Computed values

Within rev-vdW-DF2//r2SCAN+rVV10, the reaction O-H* + Si2H6 → O-SiH3* + SiH4 on amorphous SiO$_2$ with 4.1 OH/nm² (1.45 nm² cell) (remark: r2SCAN+rVV10 missed its lab check on barriers; a higher saddle may lie on the way; an unconfirmed saddle; one patch of a glass that a learned potential made; the slab has a lower form) is found to have an activation barrier (from the adsorbed state) of 1.82 eV and a transition-state energy (relative to the separated reactants) of 1.31 eV.

Within optB88-vdW//rev-vdW-DF2, MoO adsorbed on Mo/N-terminated β-Mo2N(001) (remark: the same calculation in rev-vdW-DF2 missed its lab check) is found to have a formation energy (against Mo(s), H2O(g) and H2(g)) of 0.19 eV.

Within scalar-relativistic CCSD(T), a pair of neutral S and Rh atoms in vacuum (lowest electronic state found, relative to the separate atoms) (remark: not checked against measurements) is found to have an interaction energy (0.3 Å apart) of 5148.5 eV, an interaction energy (0.35 Å apart) of 3585.4 eV, an interaction energy (0.4 Å apart) of 2510.3 eV, an interaction energy (0.45 Å apart) of 1792.2 eV, an interaction energy (0.5 Å apart) of 1314.7 eV and an interaction energy (0.6 Å apart) of 753.6 eV.

Within PBE0-D3(BJ)/SMD//B3LYP-D4, the hydrolytic cleavage by liquid water of the Si–O bond in Si(NH$_2$)$_3$-OSiH$_3$ (a molecular model of SiO_xN_y) (3 further explicit waters, in pure water, associative path) (remark: this method missed its lab check; the change with temperature is unreliable; probably overstates the barrier, as another protonated group would leave first) is found to have a log10 of the Eyring rate per bond in s⁻¹ (80 °C, in pure water) of 1.2 and a log10 of the Eyring rate per bond in s⁻¹ (160 °C, in pure water) of 2.6.

A C atom (bonded to 2 O and C) of intact adsorbed EtCOOH on Cu(111) (clean surface) (coverage 1.14 per nm²) was studied in r2SCAN on r2SCAN+rVV10 geometries, where its Bader charge of C (ground state) equals 1.58 e, its Bader charge of C (with the core hole, counting its charge) equals 0.35 e and its adsorbate's gain of Bader electrons with the core hole (which overstates the charge transfer) equals 0.92.

Within r2SCAN on HSE06 geometries, the point defect S$_\text{O}$ in monoclinic hafnium oxide in P2$_1$/c, no. 14 (charge +1, spin 1/2, on the O site with 3 Hf at a mean 2.08 Å, about C1 symmetry, nucleus: Hf with 6 O at 2.05 to 2.25 Å and 1 S at 2.43 Å, 2.43 Å from the atom with the most spin) (remark: this charge is never the stable one; the isotropic part lacks core polarization) is found to have an isotropic ¹⁷⁷Hf hyperfine coupling a of 8.38 MHz and an axial ¹⁷⁷Hf hyperfine coupling b (A∥ = a + 2b) of 3.05 MHz.

polar orthorhombic (Pca21) ZrO2 with Y on 6.25% of the cation sites, Si on 3.12% of the cation sites and compensating vacancies on 1.56% of the O sites (stress-free, one quasi-random Zr29Y2SiO63 cell) was studied in DFT-LDA (remark: not checked against measurements), where its mean optical permittivity equals 5.34.

An O atom (bonded to 1 Ga and 2 Zn; 2.99 Å from the defect) at an O vacancy holding one H (charge -1; as H on metal; the missing O was bonded to 1 Ga and 3 Zn; nearest metals Zn at 2.0 Å, Ga at 2.0 Å, In at 2.1 Å, Zn at 2.8 Å and Ga at 2.9 Å) in amorphous InGaZnO4 (cooled at 3 K/ps) was studied in LAK on r2SCAN geometries (remark: such values missed their lab check; a learned potential made the glass; metals trap two of the electrons, and in HSE06 such forms are almost never as stable as charge +1), where its quadrupole coupling C_Q of ¹⁷O equals 3.50 MHz.

The reaction GeH2(g) + Cl* → GeH2Cl* (insertion in a surface bond) at a surface Si atom on Si(001)-(2×1):Cl (2.36 nm² cell) was studied in RPBE//r2SCAN+rVV10 (remark: not checked against measurements), where its activation barrier (from the adsorbed state) equals 0.02 eV, its transition-state energy (relative to the separated reactants) equals 0.32 eV, its reverse barrier equals 1.16 eV and its overall barrier (largest rise from any state to a later one) equals 0.32 eV.

the reaction SiN(C(CH3)(NCH3))(CH3)* → Me-amd* + Si* on Si-terminated CoSi2(111) (Me-amd: N,N'-dimethylacetamidinate) was studied in RPBE//rev-vdW-DF2 (remark: not checked against measurements), where its reaction energy (each species adsorbed separately) equals 0.79 eV.

Within r2SCAN + T-matrix and Boltzmann transport, the point defect S$_\text{O}$ in monoclinic gallium oxide (threefold (two octahedral Ga neighbors) O site, neutral, 1e20 defects/cm³, averaged over directions) (remark: this method missed its lab check) is found to have a lattice thermal conductivity at 300 K (with only the defect's mass change) of 18.5 W/(m K) and a lattice thermal conductivity at 300 K (with only the defect's force-constant change) of 17.5 W/(m K).

Within r2SCAN-D4//ωB97X-D3(BJ), gaseous GeCl4(NMe3) (name: tetrachloro(trimethylamine)germanium) (remark: not checked against measurements) is found to have a vertical ionization energy of 9.67 eV, an adiabatic ionization energy (the cation is in loosely held pieces) of 7.41 eV, a vertical electron affinity of 0.84 eV, an adiabatic electron affinity (the anion is in loosely held pieces) of 2.15 eV and an anion vertical detachment energy (the anion is in loosely held pieces) of 3.12 eV.

An N atom (bonded to 3 Si) of intact adsorbed trisilylamine on pristine (001) facet of C54-type TiSi$_2$ (coverage 0.64 per nm²) was studied in r2SCAN on r2SCAN+rVV10 geometries (remark: the thin slab distorts; the surface is metastable, as it has a lower form; at best metastable, as a reacted form is lower; a bond of the surface opens), where its Bader charge of N (ground state) equals -2.30 e, its Bader charge of N (with the core hole, counting its charge) equals -1.75 e and its adsorbate's gain of Bader electrons with the core hole (which overstates the charge transfer) equals 0.60.

W (tungsten) in Im$\bar{3}$m, no. 229 (in tension along [110], other stresses relaxed) was studied in RPBE (remark: past the first instability in r2SCAN), where its true tensile stress (at 22.5% tensile strain) equals 46.7 GPa, its true tensile stress (at 25% tensile strain) equals 47.6 GPa, its true tensile stress (at 27.5% tensile strain) equals 48.0 GPa, its true tensile stress (at 30% tensile strain) equals 47.9 GPa, its true tensile stress (at 32.5% tensile strain) equals 47.3 GPa and its true tensile stress (at 35% tensile strain) equals 46.2 GPa.

Within r2SCAN with semicore states, an In atom (bonded to 5 O at 2.07 to 2.25 Å) in amorphous In-Ga-Zn oxide (In:Ga:Zn = 2:2:1) (defect-free, quenched sample 1) (remark: such values missed their lab check, which had only other elements; a learned potential made the glass) is found to have a quadrupole coupling C_Q of ¹¹⁵In of 349 MHz.

Within PBE0-D3(BJ)/SMD//B3LYP-D4, the reaction Si(SiH$_3$)F$_2$-SiH$_3$ + NH$_3$ (Si-Si cleavage, aqueous, Si cluster model) (3 further explicit waters, etchant at 1 mol/L, associative path) (remark: this method missed its lab check; in ωB97M-V/SMD it lies below a neighboring minimum, so is no barrier from that side) is found to have a Gibbs energy of the third transition state relative to the separated reactants (2 H transfers, 25 °C) of 78.8 kJ/mol.

The reaction H* + H* → H2(g) (recombinative desorption) at two neighbouring top atoms (In-H and Ga-H) on GaN (0001) face covered with adsorbed hydrogen (H on three top atoms in four, 1.05 nm² cell) was studied in r2SCAN+rVV10, where its H-H distance at the transition state (a bond that the reaction forms) equals 0.85 Å, its In-H distance at the transition state (a bond that the reaction breaks) equals 2.28 Å, its Ga-H distance at the transition state (a bond that the reaction breaks) equals 1.90 Å and its lower bound on the transition state's imaginary frequency equals 170 cm-1.

Within r2SCAN+rVV10, an unsupported (10$\bar{1}$0) slab of corundum-type α-Al$_2$O$_3$ (space group R$\bar{3}$c) containing 12 cation layers (indexed on a 4.8 × 4.8 × 13.0 Å cell, with 6 H2O taken up on each face per 62 Å² cell) (remark: not checked against measurements) is found to have an effective coordination number in cation layer 1 (counted from the surface, mean of both faces) of 5.9, an effective coordination number in cation layer 2 (counted from the surface, mean of both faces) of 5.7, an effective coordination number in cation layer 3 (counted from the surface, mean of both faces) of 5.8, an effective coordination number in cation layer 4 (counted from the surface, mean of both faces) of 5.8, an effective coordination number in cation layer 5 (counted from the surface, mean of both faces) of 5.8 and an effective coordination number in cation layer 6 (counted from the surface, mean of both faces) of 5.8.

Within PBE0-D3(BJ)//ωB97X-D3(BJ), the dissociation of an isolated MgBr(NH$_2$) molecule into Mg(NH$_2$) and Br⁻ upon capture of a free electron (remark: not checked against measurements) is found to have a thermochemical threshold energy at 0 K of 0.87 eV.

the elementary step *N$_2$H$_4$ → 2 *NH$_2$ on Ru(0001) in the presence of 5.9 preadsorbed NH species per nm² (1.02 nm² cell) was studied in RPBE//rev-vdW-DF2 (remark: any barrier to entering the layer is left out), where its energy of the transition state relative to the gas-phase reactant equals 0.02 eV.

Co interstitial in a-GeSe$_2$ (charge +1, Fermi level at mid-gap, mean over cells' lowest sites) was studied in r2SCAN meta-GGA (remark: not checked against measurements; a learned potential made the glass; the guest binds to a flaw of the glass in some cells; the glass settled further in some cells), where its solution energy (against bulk Co) equals 0.27 eV and its solution energy (against a free Co atom) equals -4.36 eV.

a pair of neutral Si and Pb atoms in vacuum (lowest electronic state found, spin-unrestricted) was studied in scalar-relativistic LDA (remark: unlike r2SCAN's), where its net number of unpaired spins (0.35 Å apart) equals 0.00, its net number of unpaired spins (0.4 Å apart) equals 0.00, its net number of unpaired spins (0.45 Å apart) equals 0.00, its net number of unpaired spins (0.5 Å apart) equals 0.00, its net number of unpaired spins (0.6 Å apart) equals 0.00 and its net number of unpaired spins (2 Å apart) equals 0.00.

the aqueous cleavage of the Ge-Si bond of GeH(SiH3)F-SiH3 (a cluster model of SiGe) by HF (3 further explicit waters, etchant at 1 mol/L, an alternative to the lowest path found, direct path with no adduct) was studied in LC-ωPBE-D3(BJ)/SMD//B3LYP-D4 (remark: this method missed its lab check; ωB97M-V's barriers for Ge and SiGe are far above those from measured etch rates), where its Gibbs energy barrier at 25 °C (largest rise from the reactants or any minimum reached first) equals 162.2 kJ/mol.

Within PBE0-D3(BJ)/SMD//B3LYP-D4, Si–O bond cleavage in Si(OH)$_3$-OGe(OH)$_3$ (a cluster model of SiGe oxide) by HF in aqueous solution (3 further explicit waters, etchant at 1 mol/L, associative path) (remark: this method missed its lab check) is found to have a Gibbs energy of the reactant complex relative to the separated reactants (25 °C) of 6.4 kJ/mol, a Gibbs energy of the first transition state relative to the separated reactants (Si-F forms and H transfer, 25 °C) of 48.8 kJ/mol, a Gibbs energy of the first intermediate relative to the separated reactants (adduct, 25 °C) of 29.9 kJ/mol, a Gibbs energy of the second transition state relative to the separated reactants (H transfer, 25 °C) of 30.4 kJ/mol, a Gibbs energy of the second intermediate relative to the separated reactants (adduct, 25 °C) of 27.0 kJ/mol and a Gibbs energy of the third transition state relative to the separated reactants (Si-O breaks, 25 °C) of 31.1 kJ/mol.

the aqueous equilibrium [Ce(H2O)8]³⁺ + C3H2O4²⁻ ⇌ [Ce(C3H2O4)(H2O)8]⁺ (ligand, in any protonation state: malonate) was studied in r2SCAN-D4/SMD//B3LYP-D4 with 12 explicit outer waters (remark: the same calculation in ωB97M-V/SMD missed its lab check; the method's mean absolute error on like measurements is 1.9 log units; Ce's f orbital was held fixed, which can move it by several kJ/mol), where its log10 of the binding constant at 25 °C equals 4.7.

The reaction Mo(PhEt)2 → C16H19Mo* + H* (by C-H scission; Mo(PhEt)2 = bis(ethylbenzene)molybdenum) at a full inhibitor layer of acetic acid (bound by AcOH → C2H3O* + O* + ½ H2; 3.9 per nm²), less one molecule per cell, on bare Mo(110) slab (1.54 nm² cell, gas at 10 Pa) was studied in transition-state theory on rev-vdW-DF2//r2SCAN+rVV10 (remark: not checked against measurements; an unconfirmed saddle; the inhibitors move aside, over an unknown barrier; with estimated vibrations), where its log10 of the reverse rate constant in s⁻¹ (250 °C) equals 8.3 and its log10 of the reaction probability per collision (250 °C) equals 0.0.

The point defect Si$_\text{i}$ in C-type scandium oxide was studied in r2SCAN with HSE06 band edges (remark: a lower state may be missing), where its highest stable charge equals 4 e and its lowest stable charge equals -2 e.

Within HSE06 hybrid DFT, interstitial O in cubic Y2O3 in Ia-3 (charge -1, spin 1/2, about C1 symmetry, nucleus: Y with 7 O at 2.26 to 2.38 Å, 2.26 Å from the atom with the most spin, mean of 2 alike) (remark: this charge is never the stable one) is found to have a net spin on the atom (in its Voronoi cell) of -0.007 electrons, a net s spin on the atom (in its PAW sphere) of -0.002 electrons, a net p spin on the atom (in its PAW sphere) of -0.003 electrons, a net d spin on the atom (in its PAW sphere) of -0.009 electrons and a net f spin on the atom (in its PAW sphere) of 0.001 electrons.

Within r2SCAN meta-GGA, an O atom (bonded to 4 Zn at 1.93 to 2.01 Å) in amorphous Ga-Zn mixed oxide with a molar Ga-to-Zn ratio of 1:1 (defect-free, quenched sample 2) (remark: such values missed their lab check; a learned potential made the glass) is found to have a quadrupole coupling C_Q of ¹⁷O of 1.71 MHz and a field-gradient asymmetry η of 0.89.

Within ωB97M-V//ωB97X-D3(BJ), the gas-phase dissociation Ta(O)Me3 → Ta(O)Me2 + CH3 (remark: not checked against measurements) is found to have a bond dissociation energy at 0 K of 3.52 eV.

SiH2Cl2 adsorbed on Si-terminated NiSi2(111) was studied in RPBE//rev-vdW-DF2 (remark: the same calculation in rev-vdW-DF2 missed its lab check), where its adsorption energy (negative if bound) equals 0.19 eV and its formation energy (against HCl(g), SiH4(g) and H2(g)) equals -1.23 eV.

a Ga dangling bond (backed by three As) with added F near the interface of Al2O3 on In0.5Ga0.5As(110) (0.8 Å into the In0.5Ga0.5As from interface 2, the lower (110) face of In0.5Ga0.5As against Al2O3) was studied in HSE06 hybrid DFT (remark: one site in one model; the site was built around H, so may be tight; a lower structure may be missing; a nearby site is lower; a lower state of another sort isn't counted; not checked against measurements), where its binding energy (positive if bound) relative to interstitial F 8.0 Å into the In0.5Ga0.5As (Fermi level at the VBM of In0.5Ga0.5As) equals 1.43 eV, its binding energy (positive if bound) relative to interstitial F 8.0 Å into the In0.5Ga0.5As (Fermi level at mid-gap of In0.5Ga0.5As) equals 1.43 eV and its binding energy (positive if bound) relative to interstitial F 8.0 Å into the In0.5Ga0.5As (Fermi level at the CBM of In0.5Ga0.5As) equals 1.43 eV.